DFT results

Sc–O bond cleavage in ScCl<sub>2</sub>(H<sub>2</sub>O)-OSc(OH)<sub>2</sub>(H<sub>2</sub>O) (a cluster model of Sc<sub>2</sub>O<sub>3</sub>) by HF<sub>2</sub>⁻ in aqueous solution, with 3 extra explicit water molecules and 1 M etchant, route where the new group first attaches to the metal by PBE0-D3(BJ)/SMD//B3LYP-D4 (remark: this method missed its lab check; includes the metal's uptake of water; the metal may hold too few waters; forms with a further bridge, which can be much lower, were left out) → G<sub>rel</sub> of intermediate 3 (bond intact, new non-H2O ligand on metal, zero at separated reactants, 25 °C) -108.9 kJ mol⁻¹, Gibbs free energy of the fourth transition state (Sc-O bond cleavage) relative to the separated reactants at 25 °C -92.6 kJ mol⁻¹, relative free energy of the product complex (PC) at 25 °C, with the sum of the isolated reactants set to zero -112.2 kJ mol⁻¹
aqueous Si–Si hydrolysis of the silicon model cluster SiF<sub>3</sub>–SiH(SiH<sub>3</sub>)<sub>2</sub>, associative route in pure H₂O, 3 explicit waters in addition to the reactants by r2SCAN-D4/SMD//B3LYP-D4 (remark: this method missed its lab check) → ΔG(separated reactants → adduct IM3) at 25 °C 1.5 kJ mol⁻¹, Gibbs energy of the fourth transition state relative to the separated reactants (Si-Si breaks and 2 H transfers, 25 °C) 69.0 kJ/mol, relative free energy of the product complex (PC) at 25 °C, with the sum of the isolated reactants set to zero -84.3 kJ mol⁻¹
aqueous reaction Al(OH)<sub>2</sub>(H<sub>2</sub>O)-OSi(OH)<sub>3</sub> + H<sub>3</sub>PO<sub>4</sub> (Al–O cleavage, Al silicate cluster model), with 3 extra explicit water molecules and 1 M etchant, route where the new group first attaches to the metal by r2SCAN-D4/SMD//B3LYP-D4 (remark: this method missed its lab check; includes the metal's uptake of water; the metal may hold too few waters; forms with a further bridge, which can be much lower, were left out) → G<sub>rel</sub> of intermediate 3 (bond intact, new non-H2O ligand on metal, zero at separated reactants, 25 °C) -43.1 kJ mol⁻¹, relative free energy of the product complex (PC) at 25 °C, with the sum of the isolated reactants set to zero -43.2 kJ mol⁻¹
hydrolytic cleavage of the B–N bond of the B(NH<sub>2</sub>)<sub>2</sub>–NHB(NH<sub>2</sub>)<sub>2</sub> cluster (BN model) in aqueous acid with H<sub>3</sub>O⁺, extra explicit waters: 3, etchant: 1 M, mechanism: associative by r2SCAN-D4/SMD//B3LYP-D4 (remark: this method missed its lab check) → ΔG(separated reactants → adduct IM3) at 25 °C -67.2 kJ mol⁻¹, G(INT4, adduct) − G(separated reactants) at 25 °C -33.0 kJ mol⁻¹, relative free energy ΔG of the adduct IM5 at 25 °C (separated reactants taken as zero) -49.4 kJ mol⁻¹, G(TS6, B-N breaking) − G(separated reactants) at 25 °C -20.6 kJ mol⁻¹, relative free energy of the product complex (PC) at 25 °C, with the sum of the isolated reactants set to zero -48.2 kJ mol⁻¹
Si–O bond cleavage in Si(OH)F<sub>2</sub>-OSi(OH)<sub>3</sub> (a cluster model of SiO<sub>2</sub>) by aqueous F⁻ in the presence of NH<sub>4</sub>⁺, 3 extra explicit H2O, [preassociated etchant] = 1 M, associative mechanism by ωB97M-V/SMD//B3LYP-D4 (remark: this method missed its lab check) → ΔG(separated reactants → adduct IM3) at 25 °C 27.1 kJ mol⁻¹, relative free energy of the product complex (PC) at 25 °C, with the sum of the isolated reactants set to zero -16.9 kJ mol⁻¹
Si–O bond cleavage in Si(OH)F<sub>2</sub>-OSi(OH)<sub>3</sub> (a cluster model of SiO<sub>2</sub>) by H<sub>2</sub>F<sub>3</sub>⁻ in aqueous solution, extra explicit waters: 3, etchant: 1 M, mechanism: associative by PBE0-D3(BJ)/SMD//B3LYP-D4 (remark: this method missed its lab check) → ΔG(separated reactants → adduct IM3) at 25 °C -19.6 kJ mol⁻¹, Gibbs free energy change at 25 °C from the separated reactants to transition state 4 (H-transfer step) -11.2 kJ mol⁻¹, G(INT4, adduct) − G(separated reactants) at 25 °C -11.2 kJ mol⁻¹, Gibbs energy of TS-5 relative to the free reactants, Si-O breaks and H transfer, at 25 °C -4.6 kJ mol⁻¹, relative free energy of the product complex (PC) at 25 °C, with the sum of the isolated reactants set to zero -16.4 kJ mol⁻¹